Calculated properties

Within HSE06+D3(BJ), a 2D sheet of Re2S3Se [P-1] (1 monolayer) is found to have a theoretical VBM–CBM gap of 1.86 eV.

MnNb2S6 [C2/m] was studied in rVV10 (remark: not the ground state), where its atomic volume equals 19.8 Å³/atom.

Within r²SCAN, Na at the Al position (site 2 of 2) in D022 NbAl3 (doped with 3.7% sodium) is found to have an a-axis lattice constant of 3.839 angstrom, a c of 8.682 angstrom, a ⟨d⟩ from the doped site to its 12 NNs of 2.869 angstrom and a per-atom volume change ΔV/V0 of 1.460 %.

Ta at the Hf position in YAgHfS4 [Imma] (doped with 25% tantalum) was studied in HSE06, where its theoretical widest band gap in the vicinity of the Fermi level equals 1.026 eV and its theoretical energy of the lowest unoccupied state relative to the highest occupied state equals 0.000 eV.

TiSnTe4 [Cmc21] was studied in rev-vdW-DF2, where its atomic volume equals 29.9 Å³/atom.

Sr2AgGe2 [C2/m] was studied in r2SCAN+D3(BJ), where its electronic DOS in a window of about ±0.2 eV centered on the Fermi energy equals 0.387 states/eV per atom.

The neutral Nb vacancy in a sheet of NbSe2I2 (30-atom supercell) was studied in r²SCAN, where its thickness between the outermost atoms equals 4.489 angstrom, its mean radial displacement of the defect's first coordination shell (positive outward) equals 0.066 angstrom and its maximum host-atom displacement equals 0.509 angstrom.

Within PBEsol, a neutral Cs vacancy in CsK3Cu2P2 [Pm] (32-atom cell, from the pure elements) is found to have a defect formation energy of 0.86 eV.

the Mn2Ga2Si (0001) surface [P-3m1] (slab thickness = 10.0 Å) was studied in r²SCAN, where its mean distance to the closest neighbouring atom equals 2.473 angstrom, its slab thickness d between the centres of the outermost atoms equals 8.872 angstrom and its closest atom–atom distance equals 2.355 angstrom.

Within r²SCAN, the (100) surface of CaRh2GaGe [P4/nmm] (8.3 Å film) is found to have a theoretical VBM–CBM gap of 0.00 eV.

Within HSE06, SrNi4Cu8 [C2/m] is found to have an electronic DOS in a window of about ±0.4 eV centered on the Fermi energy of 0.316 states/eV per atom.

Within r²SCAN, the neutral Ag vacancy in Mg6Ag2Ga [P-3m1] (36-atom supercell) is found to have an electronic DOS in a window of about ±0.4 eV centered on the Fermi energy of 0.288 states/eV per atom.

Ga4Al4N7As [Cm] was studied in SCAN, where its electronic DOS in a window of about ±0.4 eV centered on the Fermi energy equals 0.033 states/eV per atom.

Within r²SCAN, Cr2TaNbC4 [R-3m] is found to have an a-axis lattice constant of 3.116 angstrom, a c of 29.09 angstrom, a mass per unit volume of 8.672 g/cc, a mean distance to the closest neighbouring atom of 2.151 angstrom and a closest atom–atom distance of 2.126 angstrom.

The (100) surface of BaLaS2F [P4/nmm] (4.2 Å film) was studied in PBEsol, where its CBM depth below vacuum equals 3.16 eV.

Y substituting for La in LaPdZn [P31m] (1 in 9) was studied in HSE06, where its electronic DOS in a window of about ±0.4 eV centered on the Fermi energy equals 0.568 states/eV per atom.